Simulation summary

LiZn2AlTe4 (lithium zinc aluminum telluride) [I-4, No. 82] / HSEsol / calculated direct band gap: 2.43 eV / ρ: 4.95 g/cc / energy relative to the most stable decomposition products: 12 meV/atom
CaSc3ZrSi5 (calcium scandium zirconium silicide) [Ama2, No. 40] / DFT-PBE / calculated E_gap: 0.0 eV